Relaxed structures from a DFT study of Sb at the coincidence interface of Mo(110) with β-Si3N4(0001)

They can include metastable forms and reference structures, such as a clean host or a free molecule. Learned potentials proposed many of the starting structures, and made any amorphous part.

A slab (Mo90N64SbSi48), relaxed in r2SCAN with the first 43 atoms held:
203
Lattice="0 7.7175 0 -13.6428 0 0 0 0 36.51" pbc="T T F"
N -2.222 1.028 15.489
N -11.529 1.501 15.456
N -6.637 1.457 15.515
Si -1.19 2.458 15.539
N -9.056 4.964 15.523
N -4.761 5.199 15.489
N -13.46 5.405 15.544
Si -8.401 1.648 15.637
Si -4.013 3.615 15.604
N -2.261 3.849 15.639
Si -1.586 5.47 15.646
Si -10.848 7.625 15.613
Si -7.99 6.339 15.655
N -9.079 0.025 15.752
Si -12.052 2.371 16.849
Si -2.784 0.249 16.934
Si -5.623 1.343 16.92
N -0.108 2.521 16.851
Si -5.175 6.053 16.932
N -4.514 7.683 16.855
N -8.998 2.539 17.006
N -4.45 2.666 16.996
N -11.335 4.028 17.02
Si -9.538 4.213 17.011
Si -12.49 5.491 16.966
N -6.906 6.341 17.044
N -11.491 6.929 17.059
N -2.11 6.243 17.164
Mo -10.009 7.399 18.808
Mo -0.08 2.378 18.908
Mo -10.734 2.497 18.911
Mo -8.019 2.453 18.875
Mo -2.741 2.455 18.899
Mo -0.84 5.131 18.929
Mo -3.559 5.167 18.913
Mo -12.633 7.645 18.93
Mo -7.268 7.608 18.887
Mo -5.392 2.706 18.978
Mo -6.336 5.132 18.998
Mo -1.684 7.586 19.049
Mo -4.545 7.692 19.109
Mo -11.815 4.852 19.179
Mo -9.018 5.067 19.243
N -2.411 3.792 6.496
N -9.099 0.029 6.713
N -1.873 0.231 6.808
N -11.558 1.438 6.895
N -6.641 1.445 6.903
N -9.151 4.947 6.907
N -4.886 5.223 6.893
Si -10.787 0.058 7.145
Si -8.218 1.483 7.145
Si -3.953 3.921 7.078
N -0.086 5.214 7.13
Si -8.27 6.264 7.15
Si -1.347 6.434 7.174
Si -0.993 3.718 7.252
N -4.593 0.026 8.236
Si -5.61 1.453 8.236
Si -12.1 2.283 8.239
Si -5.3 6.111 8.23
Si -2.848 0.131 8.269
N -0.218 2.625 8.312
N -4.471 2.808 8.322
N -11.401 3.899 8.256
Si -9.632 4.082 8.262
N -11.387 6.699 8.35
N -8.933 2.447 8.364
Si -12.441 5.278 8.379
N -7.088 6.366 8.372
N -2.233 6.224 8.601
N -2.277 1.005 9.722
Si -1.247 2.401 9.744
N -2.271 3.824 9.748
N -9.125 0.025 9.761
N -11.676 1.431 9.753
N -6.597 1.494 9.769
Si -8.354 1.641 9.827
Si -4.068 3.679 9.781
N -9.122 4.884 9.785
N -4.857 5.258 9.765
N -13.419 5.354 9.848
Si -8.071 6.301 9.833
Si -10.896 7.575 9.832
Si -1.565 5.426 9.913
N -4.567 0.005 11.194
Si -2.807 0.184 11.187
Si -5.607 1.429 11.198
Si -12.132 2.286 11.191
N -0.252 2.418 11.191
N -4.537 2.831 11.228
N -11.397 3.889 11.229
Si -9.633 4.071 11.231
Si -5.298 6.115 11.199
N -8.873 2.477 11.256
Si -12.432 5.311 11.273
N -7.071 6.307 11.255
N -2.06 6.304 11.318
N -11.371 6.725 11.268
N -2.283 1.023 12.634
N -11.609 1.448 12.632
Si -1.236 2.44 12.641
N -4.817 5.254 12.648
N -9.09 0.032 12.725
N -6.601 1.466 12.653
Si -8.361 1.639 12.706
Si -4.037 3.67 12.676
N -2.274 3.861 12.685
N -9.107 4.912 12.673
N -13.427 5.346 12.71
Si -1.56 5.468 12.746
Si -8.046 6.323 12.715
Si -10.847 7.578 12.706
Si -12.103 2.324 14.05
N -4.565 0 14.109
Si -2.805 0.191 14.077
Si -5.609 1.426 14.087
N -0.224 2.45 14.062
N -8.862 2.483 14.147
N -4.523 2.81 14.117
N -11.38 3.932 14.144
Si -9.604 4.088 14.126
Si -12.423 5.352 14.132
Si -5.284 6.102 14.091
N -7.044 6.315 14.15
N -2.078 6.306 14.178
N -11.358 6.758 14.162
Mo -11.742 1.158 21.085
Mo -9.005 1.202 21.111
Mo -1.757 3.777 21.105
Mo -13.568 6.319 21.149
Mo -6.293 1.242 21.184
Mo -3.562 1.246 21.161
Mo -0.847 1.194 21.208
Mo -12.668 3.711 21.193
Mo -7.189 3.771 21.232
Mo -4.473 3.815 21.184
Mo -10.841 6.347 21.19
Mo -2.66 6.34 21.179
Mo -8.093 6.414 21.23
Mo -5.404 6.361 21.186
Mo -9.901 3.726 21.252
Mo -13.572 2.466 23.394
Mo -10.84 2.469 23.406
Mo -8.103 2.48 23.42
Mo -5.373 2.493 23.406
Mo -2.654 2.5 23.404
Mo -11.757 5.056 23.409
Mo -9.029 5.066 23.43
Mo -6.298 5.06 23.419
Mo -3.565 5.065 23.398
Mo -0.835 5.05 23.396
Mo -12.653 7.621 23.408
Mo -9.941 7.64 23.396
Mo -7.204 7.643 23.399
Mo -4.47 7.639 23.413
Mo -1.747 7.633 23.391
Mo -11.753 1.198 25.632
Mo -9.022 1.201 25.642
Mo -6.292 1.206 25.639
Mo -3.564 1.209 25.624
Mo -0.835 1.203 25.627
Mo -12.659 3.769 25.634
Mo -9.929 3.766 25.628
Mo -7.2 3.776 25.642
Mo -4.471 3.778 25.642
Mo -1.743 3.771 25.63
Mo -13.572 6.345 25.621
Mo -10.843 6.346 25.645
Mo -2.65 6.347 25.635
Mo -8.115 6.351 25.645
Mo -5.38 6.354 25.639
Mo -11.738 5.078 27.84
Mo -1.76 7.613 27.84
Mo -13.57 2.486 27.873
Mo -10.844 2.494 27.887
Mo -8.113 2.492 27.875
Mo -5.381 2.483 27.875
Mo -2.651 2.481 27.881
Mo -3.556 5.043 27.88
Mo -9.019 5.065 27.88
Mo -6.289 5.063 27.882
Mo -0.829 5.056 27.878
Mo -12.667 7.637 27.878
Mo -9.941 7.649 27.884
Mo -7.205 7.632 27.882
Mo -4.476 7.629 27.875
Mo -0.886 1.133 30.006
Mo -9.034 1.217 30.008
Mo -6.297 1.198 30
Mo -3.577 1.206 30.005
Mo -12.609 3.845 30.009
Mo -9.917 3.769 30.004
Mo -7.196 3.777 30.001
Mo -4.46 3.76 30.004
Mo -13.571 6.347 30.001
Mo -8.109 6.346 30.004
Mo -5.388 6.346 30.003
Mo -2.648 6.336 29.979
Mo -10.848 6.362 29.986
Mo -11.761 1.218 30.086
Mo -1.736 3.761 30.081
Sb -13.57 2.489 32.149

A slab (Mo90N64SbSi48), relaxed in r2SCAN with the first 43 atoms held:
203
Lattice="0 7.7175 0 -13.6428 0 0 0 0 36.51" pbc="T T F"
N -2.222 1.028 15.489
N -11.529 1.501 15.456
N -6.637 1.457 15.515
Si -1.19 2.458 15.539
N -9.056 4.964 15.523
N -4.761 5.199 15.489
N -13.46 5.405 15.544
Si -8.401 1.648 15.637
Si -4.013 3.615 15.604
N -2.261 3.849 15.639
Si -1.586 5.47 15.646
Si -10.848 7.625 15.613
Si -7.99 6.339 15.655
N -9.079 0.025 15.752
Si -12.052 2.371 16.849
Si -2.784 0.249 16.934
Si -5.623 1.343 16.92
N -0.108 2.521 16.851
Si -5.175 6.053 16.932
N -4.514 7.683 16.855
N -8.998 2.539 17.006
N -4.45 2.666 16.996
N -11.335 4.028 17.02
Si -9.538 4.213 17.011
Si -12.49 5.491 16.966
N -6.906 6.341 17.044
N -11.491 6.929 17.059
N -2.11 6.243 17.164
Mo -10.009 7.399 18.808
Mo -0.08 2.378 18.908
Mo -10.734 2.497 18.911
Mo -8.019 2.453 18.875
Mo -2.741 2.455 18.899
Mo -0.84 5.131 18.929
Mo -3.559 5.167 18.913
Mo -12.633 7.645 18.93
Mo -7.268 7.608 18.887
Mo -5.392 2.706 18.978
Mo -6.336 5.132 18.998
Mo -1.684 7.586 19.049
Mo -4.545 7.692 19.109
Mo -11.815 4.852 19.179
Mo -9.018 5.067 19.243
Sb -1.101 1.25 5.337
N -9.107 0.037 6.715
N -2.355 4.317 6.653
N -1.891 7.662 6.757
N -11.596 1.421 6.899
N -6.635 1.469 6.893
Si -0.825 3.445 6.892
N -9.148 4.946 6.916
N -4.967 5.328 6.86
Si -8.215 1.485 7.147
Si -3.979 4.085 7.106
N -0.045 5.1 7.059
Si -1.599 5.923 7.084
Si -10.803 0.05 7.156
Si -8.284 6.272 7.16
N -4.567 0.068 8.232
Si -5.591 1.497 8.216
Si -5.338 6.17 8.245
Si -2.813 0.084 8.312
Si -12.125 2.265 8.266
N -0.236 2.594 8.336
N -4.42 2.867 8.265
N -11.404 3.875 8.263
Si -9.647 4.079 8.268
Si -12.478 5.244 8.33
N -11.391 6.676 8.346
N -8.932 2.447 8.361
N -7.106 6.403 8.386
N -2.242 6.22 8.632
N -2.265 1.015 9.711
N -6.582 1.523 9.75
Si -1.241 2.437 9.746
N -9.13 0.027 9.766
N -11.676 1.415 9.765
Si -8.353 1.645 9.824
Si -4.047 3.704 9.788
N -2.284 3.835 9.809
N -9.123 4.883 9.788
N -13.422 5.343 9.833
N -4.871 5.274 9.752
Si -8.085 6.307 9.846
Si -10.905 7.558 9.83
Si -1.554 5.418 9.927
N -4.565 0.012 11.187
Si -2.8 0.191 11.189
Si -5.606 1.439 11.192
Si -12.135 2.28 11.196
N -0.252 2.423 11.203
N -4.542 2.842 11.217
N -11.397 3.882 11.229
Si -9.637 4.07 11.233
Si -5.301 6.123 11.202
N -8.869 2.477 11.255
Si -12.434 5.303 11.259
N -7.073 6.315 11.259
N -2.05 6.316 11.323
N -11.37 6.714 11.269
N -2.288 1.033 12.634
N -11.61 1.444 12.636
N -6.601 1.466 12.646
Si -1.234 2.448 12.646
N -4.816 5.258 12.644
N -9.091 0.03 12.725
Si -8.362 1.637 12.705
Si -4.034 3.673 12.675
N -2.275 3.867 12.701
N -9.106 4.911 12.674
N -13.425 5.343 12.705
Si -8.048 6.323 12.72
Si -10.849 7.573 12.706
Si -1.557 5.473 12.75
N -4.565 0.001 14.106
Si -2.805 0.194 14.077
Si -5.61 1.427 14.085
Si -12.103 2.322 14.051
N -8.861 2.483 14.146
N -0.223 2.45 14.066
N -4.527 2.812 14.113
N -11.38 3.93 14.144
Si -9.605 4.088 14.127
Si -12.423 5.35 14.129
Si -5.284 6.103 14.092
N -7.044 6.315 14.151
N -2.076 6.31 14.18
N -11.357 6.756 14.163
Mo -11.741 1.158 21.086
Mo -9.004 1.202 21.11
Mo -1.758 3.776 21.105
Mo -13.568 6.318 21.148
Mo -6.294 1.241 21.184
Mo -3.562 1.245 21.162
Mo -0.847 1.193 21.208
Mo -12.668 3.71 21.193
Mo -7.189 3.77 21.232
Mo -4.474 3.814 21.184
Mo -10.84 6.347 21.19
Mo -2.661 6.339 21.179
Mo -8.093 6.414 21.231
Mo -5.404 6.361 21.187
Mo -9.902 3.726 21.252
Mo -13.573 2.465 23.394
Mo -10.839 2.469 23.404
Mo -8.106 2.48 23.422
Mo -5.372 2.493 23.407
Mo -2.655 2.499 23.402
Mo -11.758 5.055 23.41
Mo -9.029 5.064 23.431
Mo -6.299 5.059 23.419
Mo -3.564 5.067 23.401
Mo -0.835 5.051 23.394
Mo -12.654 7.619 23.406
Mo -9.943 7.637 23.399
Mo -7.205 7.643 23.4
Mo -4.472 7.64 23.413
Mo -1.747 7.632 23.392
Mo -11.753 1.196 25.629
Mo -9.022 1.201 25.642
Mo -6.293 1.206 25.641
Mo -3.561 1.204 25.629
Mo -0.835 1.201 25.624
Mo -12.66 3.77 25.632
Mo -9.934 3.771 25.634
Mo -7.201 3.775 25.643
Mo -4.472 3.778 25.641
Mo -1.744 3.773 25.627
Mo -13.573 6.344 25.63
Mo -10.842 6.347 25.643
Mo -2.652 6.346 25.633
Mo -8.115 6.351 25.645
Mo -5.382 6.355 25.639
Mo -13.571 2.486 27.871
Mo -10.843 2.49 27.879
Mo -8.116 2.488 27.879
Mo -5.381 2.487 27.878
Mo -2.653 2.486 27.873
Mo -11.753 5.059 27.874
Mo -9.022 5.063 27.882
Mo -6.293 5.06 27.88
Mo -3.564 5.059 27.875
Mo -0.836 5.059 27.875
Mo -12.663 7.633 27.875
Mo -9.936 7.633 27.878
Mo -7.203 7.635 27.881
Mo -4.475 7.631 27.877
Mo -1.747 7.632 27.874
Mo -11.756 1.202 30.003
Mo -9.025 1.204 30.006
Mo -6.293 1.2 30.003
Mo -3.561 1.203 30.005
Mo -0.836 1.203 30.003
Mo -12.66 3.775 30.005
Mo -9.936 3.773 30.005
Mo -7.201 3.776 30.004
Mo -4.469 3.775 30.003
Mo -1.742 3.775 29.999
Mo -13.572 6.346 30.002
Mo -10.843 6.349 30.007
Mo -8.116 6.345 30.005
Mo -5.383 6.348 30.004
Mo -2.654 6.349 30.001

A slab (Mo90N64SbSi48), relaxed in r2SCAN with the first 43 atoms held:
203
Lattice="0 7.7175 0 -13.6428 0 0 0 0 36.51" pbc="T T F"
N -2.222 1.028 15.489
N -11.529 1.501 15.456
N -6.637 1.457 15.515
Si -1.19 2.458 15.539
N -9.056 4.964 15.523
N -4.761 5.199 15.489
N -13.46 5.405 15.544
Si -8.401 1.648 15.637
Si -4.013 3.615 15.604
N -2.261 3.849 15.639
Si -1.586 5.47 15.646
Si -10.848 7.625 15.613
Si -7.99 6.339 15.655
N -9.079 0.025 15.752
Si -12.052 2.371 16.849
Si -2.784 0.249 16.934
Si -5.623 1.343 16.92
N -0.108 2.521 16.851
Si -5.175 6.053 16.932
N -4.514 7.683 16.855
N -8.998 2.539 17.006
N -4.45 2.666 16.996
N -11.335 4.028 17.02
Si -9.538 4.213 17.011
Si -12.49 5.491 16.966
N -6.906 6.341 17.044
N -11.491 6.929 17.059
N -2.11 6.243 17.164
Mo -10.009 7.399 18.808
Mo -0.08 2.378 18.908
Mo -10.734 2.497 18.911
Mo -8.019 2.453 18.875
Mo -2.741 2.455 18.899
Mo -0.84 5.131 18.929
Mo -3.559 5.167 18.913
Mo -12.633 7.645 18.93
Mo -7.268 7.608 18.887
Mo -5.392 2.706 18.978
Mo -6.336 5.132 18.998
Mo -1.684 7.586 19.049
Mo -4.545 7.692 19.109
Mo -11.815 4.852 19.179
Mo -9.018 5.067 19.243
Sb -0.175 1.097 5.743
N -2.301 4.275 6.641
N -9.201 0.083 6.746
Si -11.05 7.506 6.829
N -1.692 7.697 6.801
N -12 1.259 6.918
N -6.672 1.474 6.909
Si -0.752 3.486 6.933
N -9.161 4.971 6.931
N -4.894 5.342 6.853
Si -3.933 4.085 7.115
N -0.008 5.113 7.078
Si -1.548 5.934 7.093
Si -8.259 1.467 7.163
Si -8.353 6.34 7.168
N -4.537 0.083 8.201
Si -5.596 1.5 8.202
Si -5.331 6.183 8.222
Si -2.769 0.095 8.303
Si -12.16 2.264 8.322
N -4.417 2.873 8.263
N -11.408 3.847 8.252
Si -9.646 4.087 8.27
N -8.969 2.448 8.367
N -0.253 2.638 8.398
Si -12.457 5.25 8.359
N -7.109 6.412 8.36
N -11.419 6.666 8.364
N -2.269 6.199 8.616
N -2.253 1.01 9.723
N -6.583 1.528 9.745
N -4.885 5.284 9.744
N -9.118 0.022 9.772
N -11.66 1.412 9.766
Si -8.362 1.641 9.819
Si -1.262 2.451 9.784
Si -4.068 3.713 9.787
N -2.307 3.84 9.831
N -9.12 4.886 9.791
N -13.436 5.33 9.846
Si -8.076 6.309 9.834
Si -10.893 7.542 9.786
Si -1.567 5.418 9.925
N -4.568 0.016 11.186
Si -2.806 0.19 11.192
Si -5.612 1.443 11.187
Si -12.127 2.28 11.2
N -0.249 2.421 11.22
N -4.551 2.847 11.219
N -11.397 3.885 11.228
Si -9.634 4.071 11.231
Si -5.306 6.127 11.196
N -8.87 2.476 11.256
Si -12.434 5.313 11.26
N -7.072 6.314 11.258
N -2.056 6.317 11.324
N -11.367 6.719 11.26
N -2.292 1.034 12.639
N -11.606 1.444 12.638
N -6.602 1.466 12.647
N -4.815 5.261 12.642
N -9.09 0.03 12.731
Si -8.364 1.637 12.703
Si -1.234 2.447 12.656
Si -4.036 3.675 12.674
N -2.275 3.866 12.709
N -9.105 4.911 12.675
N -13.426 5.348 12.71
Si -1.557 5.473 12.749
Si -8.049 6.325 12.715
Si -10.848 7.57 12.695
Si -12.101 2.323 14.049
N -4.567 0.002 14.109
Si -2.807 0.193 14.077
Si -5.611 1.428 14.081
N -0.221 2.449 14.073
N -8.861 2.483 14.149
N -4.528 2.814 14.115
N -11.379 3.931 14.147
Si -9.604 4.087 14.124
Si -12.421 5.353 14.128
Si -5.285 6.104 14.088
N -7.044 6.314 14.153
N -2.077 6.31 14.182
N -11.356 6.757 14.163
Mo -11.741 1.158 21.086
Mo -9.004 1.202 21.111
Mo -1.758 3.777 21.105
Mo -13.568 6.318 21.148
Mo -6.294 1.241 21.184
Mo -3.562 1.246 21.162
Mo -0.847 1.194 21.209
Mo -12.668 3.71 21.194
Mo -7.189 3.771 21.233
Mo -4.474 3.814 21.184
Mo -10.84 6.347 21.191
Mo -2.661 6.339 21.179
Mo -8.093 6.414 21.231
Mo -5.403 6.361 21.187
Mo -9.902 3.726 21.252
Mo -13.572 2.466 23.394
Mo -10.838 2.469 23.404
Mo -8.105 2.481 23.422
Mo -5.371 2.494 23.408
Mo -2.655 2.499 23.402
Mo -11.757 5.056 23.41
Mo -9.028 5.065 23.431
Mo -6.298 5.06 23.419
Mo -3.563 5.068 23.401
Mo -0.834 5.052 23.394
Mo -12.654 7.619 23.407
Mo -9.942 7.637 23.399
Mo -7.204 7.643 23.4
Mo -4.472 7.641 23.413
Mo -1.746 7.633 23.392
Mo -11.752 1.198 25.629
Mo -9.021 1.202 25.642
Mo -6.292 1.207 25.641
Mo -3.56 1.205 25.63
Mo -0.834 1.203 25.625
Mo -12.659 3.771 25.632
Mo -9.933 3.772 25.634
Mo -7.2 3.777 25.643
Mo -4.471 3.779 25.641
Mo -1.743 3.774 25.627
Mo -13.571 6.346 25.63
Mo -10.841 6.348 25.643
Mo -2.651 6.348 25.633
Mo -8.114 6.352 25.645
Mo -5.381 6.356 25.639
Mo -13.569 2.488 27.871
Mo -10.842 2.491 27.879
Mo -8.114 2.49 27.88
Mo -5.379 2.488 27.879
Mo -2.651 2.488 27.873
Mo -11.752 5.06 27.874
Mo -9.021 5.065 27.883
Mo -6.291 5.061 27.881
Mo -3.562 5.061 27.875
Mo -0.834 5.061 27.875
Mo -12.661 7.635 27.875
Mo -9.935 7.634 27.878
Mo -7.202 7.637 27.881
Mo -4.473 7.633 27.878
Mo -1.746 7.633 27.875
Mo -11.753 1.205 30.004
Mo -9.023 1.206 30.006
Mo -6.291 1.203 30.003
Mo -3.559 1.205 30.005
Mo -0.834 1.206 30.004
Mo -12.658 3.777 30.005
Mo -9.934 3.776 30.005
Mo -7.199 3.778 30.004
Mo -4.467 3.777 30.003
Mo -1.739 3.777 30
Mo -13.569 6.348 30.003
Mo -8.114 6.347 30.005
Mo -5.381 6.35 30.004
Mo -10.841 6.351 30.007
Mo -2.652 6.351 30.002

A slab (Mo90N64SbSi48, net moment 1 μB), relaxed in r2SCAN with the first 43 atoms held:
203
Lattice="0 7.7175 0 -13.6428 0 0 0 0 36.51" pbc="T T F"
N -2.222 1.028 15.489
N -11.529 1.501 15.456
N -6.637 1.457 15.515
Si -1.19 2.458 15.539
N -9.056 4.964 15.523
N -4.761 5.199 15.489
N -13.46 5.405 15.544
Si -8.401 1.648 15.637
Si -4.013 3.615 15.604
N -2.261 3.849 15.639
Si -1.586 5.47 15.646
Si -10.848 7.625 15.613
Si -7.99 6.339 15.655
N -9.079 0.025 15.752
Si -12.052 2.371 16.849
Si -2.784 0.249 16.934
Si -5.623 1.343 16.92
N -0.108 2.521 16.851
Si -5.175 6.053 16.932
N -4.514 7.683 16.855
N -8.998 2.539 17.006
N -4.45 2.666 16.996
N -11.335 4.028 17.02
Si -9.538 4.213 17.011
Si -12.49 5.491 16.966
N -6.906 6.341 17.044
N -11.491 6.929 17.059
N -2.11 6.243 17.164
Mo -10.009 7.399 18.808
Mo -0.08 2.378 18.908
Mo -10.734 2.497 18.911
Mo -8.019 2.453 18.875
Mo -2.741 2.455 18.899
Mo -0.84 5.131 18.929
Mo -3.559 5.167 18.913
Mo -12.633 7.645 18.93
Mo -7.268 7.608 18.887
Mo -5.392 2.706 18.978
Mo -6.336 5.132 18.998
Mo -1.684 7.586 19.049
Mo -4.545 7.692 19.109
Mo -11.815 4.852 19.179
Mo -9.018 5.067 19.243
Sb -0.195 1.113 5.741
N -2.3 4.279 6.64
N -9.201 0.081 6.744
N -1.694 7.702 6.799
N -12.001 1.247 6.911
N -6.673 1.467 6.908
Si -0.755 3.491 6.937
N -9.164 4.971 6.93
N -4.893 5.345 6.852
Si -11.027 7.521 6.864
Si -3.933 4.087 7.118
N -0.006 5.116 7.075
Si -1.547 5.939 7.092
Si -8.258 1.466 7.163
Si -8.349 6.335 7.17
N -4.537 0.084 8.201
Si -5.597 1.499 8.203
N -11.409 3.842 8.244
Si -5.33 6.183 8.223
Si -2.77 0.099 8.306
Si -12.162 2.257 8.317
N -4.418 2.873 8.261
Si -9.646 4.085 8.27
N -8.97 2.444 8.366
N -0.253 2.637 8.394
Si -12.457 5.245 8.361
N -7.108 6.411 8.361
N -11.412 6.661 8.365
N -2.265 6.204 8.614
N -2.253 1.012 9.722
N -6.583 1.527 9.744
N -4.884 5.284 9.743
N -9.118 0.021 9.77
N -11.664 1.407 9.762
Si -8.361 1.639 9.821
Si -1.261 2.452 9.785
Si -4.068 3.713 9.788
N -2.306 3.842 9.824
N -9.121 4.884 9.788
N -13.435 5.33 9.844
Si -8.075 6.307 9.836
Si -10.893 7.539 9.793
Si -1.567 5.42 9.925
N -4.568 0.016 11.182
Si -2.806 0.191 11.194
Si -5.611 1.443 11.188
Si -12.128 2.278 11.2
N -0.249 2.422 11.218
N -4.551 2.847 11.217
N -11.397 3.883 11.222
Si -9.634 4.07 11.232
Si -5.305 6.127 11.197
N -8.871 2.475 11.254
Si -12.435 5.31 11.262
N -7.072 6.313 11.256
N -2.055 6.317 11.322
N -11.367 6.717 11.26
N -2.291 1.034 12.638
N -11.607 1.443 12.636
N -6.602 1.466 12.645
N -4.815 5.261 12.64
N -9.09 0.029 12.727
Si -8.364 1.636 12.704
Si -1.234 2.447 12.657
Si -4.036 3.675 12.675
N -2.274 3.866 12.704
N -9.105 4.91 12.673
N -13.426 5.347 12.708
Si -1.557 5.474 12.75
Si -8.048 6.324 12.716
Si -10.848 7.57 12.697
N -4.567 0.002 14.106
Si -2.807 0.193 14.079
Si -5.612 1.428 14.083
Si -12.101 2.322 14.051
N -0.221 2.449 14.071
N -8.862 2.483 14.147
N -4.528 2.814 14.113
N -11.379 3.931 14.142
Si -9.604 4.088 14.126
Si -12.422 5.352 14.13
Si -5.285 6.103 14.09
N -7.044 6.314 14.15
N -2.077 6.31 14.18
N -11.357 6.757 14.161
Mo -11.738 1.162 21.085
Mo -9.001 1.206 21.11
Mo -1.754 3.78 21.105
Mo -13.564 6.322 21.148
Mo -6.29 1.245 21.184
Mo -3.559 1.249 21.162
Mo -0.844 1.197 21.208
Mo -12.665 3.714 21.194
Mo -7.186 3.774 21.233
Mo -4.47 3.817 21.183
Mo -2.658 6.343 21.179
Mo -10.837 6.351 21.19
Mo -8.09 6.418 21.23
Mo -5.4 6.365 21.187
Mo -9.899 3.73 21.253
Mo -13.566 2.473 23.394
Mo -10.832 2.477 23.405
Mo -8.099 2.488 23.422
Mo -5.365 2.501 23.407
Mo -2.648 2.507 23.402
Mo -11.751 5.063 23.41
Mo -9.022 5.072 23.43
Mo -6.291 5.067 23.419
Mo -3.557 5.075 23.401
Mo -0.828 5.059 23.394
Mo -12.647 7.627 23.406
Mo -9.936 7.645 23.399
Mo -4.465 7.648 23.413
Mo -1.74 7.64 23.392
Mo -7.198 7.651 23.399
Mo -11.743 1.208 25.629
Mo -9.012 1.212 25.642
Mo -6.283 1.218 25.641
Mo -3.551 1.215 25.629
Mo -0.825 1.213 25.624
Mo -12.65 3.781 25.632
Mo -9.924 3.782 25.635
Mo -7.191 3.787 25.643
Mo -4.462 3.789 25.641
Mo -1.734 3.784 25.627
Mo -13.563 6.356 25.63
Mo -10.832 6.358 25.643
Mo -8.105 6.362 25.645
Mo -5.372 6.366 25.639
Mo -2.642 6.358 25.633
Mo -13.558 2.5 27.871
Mo -10.831 2.504 27.879
Mo -8.103 2.503 27.88
Mo -5.368 2.501 27.878
Mo -2.64 2.5 27.873
Mo -11.741 5.073 27.874
Mo -9.01 5.078 27.883
Mo -6.28 5.074 27.88
Mo -3.551 5.074 27.875
Mo -0.823 5.074 27.875
Mo -12.65 7.648 27.875
Mo -9.924 7.647 27.878
Mo -7.191 7.649 27.881
Mo -4.462 7.645 27.877
Mo -1.735 7.646 27.874
Mo -11.741 1.219 30.004
Mo -9.01 1.221 30.006
Mo -6.278 1.217 30.003
Mo -3.546 1.22 30.005
Mo -0.822 1.22 30.004
Mo -12.645 3.792 30.005
Mo -9.922 3.79 30.005
Mo -7.187 3.792 30.004
Mo -4.455 3.792 30.003
Mo -1.727 3.792 29.999
Mo -13.557 6.363 30.002
Mo -10.828 6.366 30.007
Mo -8.101 6.362 30.005
Mo -5.368 6.364 30.004
Mo -2.64 6.366 30.001
